α-cristobalite SiO2(101) with 4.9 Q³ silanols/nm², C atom (in C6H17HfN2Se; bonded to 3 H and N; one of 2 alike) of the adsorbed product of the step O-Hf(NEtMe)3* + H2Se → O-Hf(NEtMe)2(SeH)* + HNEtMe (earlier: Hf(NEtMe)4 binds at O-H and loses NEtMe as HNEtMe), 0.61 nm⁻² coverage; r2SCAN ΔSCF on r2SCAN+rVV10 geometries (remark: not checked against measurements; the product may have lower forms); C 1s binding-energy shift relative to gas-phase Hf(NEtMe)4 (C bonded to 3 H and N), averaged over 4 atoms of this kind: -0.19 eV; initial-state contribution to the C 1s core-level binding-energy shift relative to C bonded to 3 H and N in gaseous Hf(NEtMe)4, averaged over 4 such atoms: 0.20 eV; final-state effect on the carbon 1s binding-energy shift relative to carbon bonded to 3 H and N in gas-phase Hf(NEtMe)4, averaged over 4 such sites: -0.39 eV